First-principles data

Rh5W (Cmmm) | r2SCAN | density 13.80 g/cc | formation energy with respect to competing phases 0 meV atom⁻¹ | cohesive energy Ec 6.06 eV per atom | density of states at the Fermi energy 0.71 per eV per atom